Compound	System	Functional	Remark	Outward kinetic energy left to the Ru once it has escaped (estimated after a recoil of 9.66 eV) [eV]	Outward kinetic energy left to the Ru once it has escaped (estimated after a recoil of 12.31 eV) [eV]
Ru(0001), with a quarter layer of O in hcp hollows (2×2)	recoil ejection of Ru from the surface, kick along the outward normal to the Ru atom, which has 10 Ru-Ru and 1 Ru-O bonds to the surface and lies 1.14 Å below the highest atom, 1.01 nm² cell at 0 K	r2SCAN molecular dynamics	not checked against measurements	0.47	3.20